Simulation summary

[DFT (r2SCAN)] intermetallic V3Fe2(110) surface [No. 123], t_film = 8.1 Å (remark: doubtful): net moment = 0.15 μB/atom
[DFT (r2SCAN)] francium rubidium manganese fluoride (FrRbMnF6) [No. 216], (110) surface, t_film = 6.3 Å: net moment = 0.33 μB/atom
[DFT (PBEsol)] intermetallic Zr2TiZn3, (101) slab, t_film ≈ 12 Å, surface ∥ parent {310}_cubic, outermost Zn → Cu (remark: doubtful: the cells may be in different spin or electronic states, so their differences needn't come from the stated change): net moment = 0.18 μB/atom
[HSE12s] manganese palladium telluride (MnPdTe4), (010) slab, t_film ≈ 8 Å, surface ∥ parent {11-20}_hex, Ni replacing the outermost Mn: net moment = 0.26 μB/atom
[HSE12] barium iron silicide (BaFe2Si2) [No. 139], (100) surface, t_film = 8.1 Å: net moment = 1.00 μB/atom
[hybrid DFT (HSE06)] Tl2RuCl2Br4(110) surface [No. 12], t_film = 17.0 Å: net moment = 0.22 μB/atom
[DFT (PBEsol)] scandium manganese silicide (ScMnSi), (100) slab, ~8 Å thick, indexed on the ordered crystal's axes, outermost Mn replaced by Fe: net moment = 0.62 μB/atom
[DFT (LDA)] titanium niobium vanadium oxide (Ti2NbVO8) [No. 44]: net moment = 0.17 μB/atom
[rVV10] copper fluoride (CuF3) [No. 12]: net moment = 0.50 μB/atom
[HSE12s] Co2PtRh12 [I4/m]: net moment = 1.43 μB/atom
[hybrid DFT (HSE06)] barium nickel nitride (Ba2NiN2) [No. 139]: net moment = 0.40 μB/atom
[AM05] Co3PtCu3 [R3m]: net moment = 0.72 μB/atom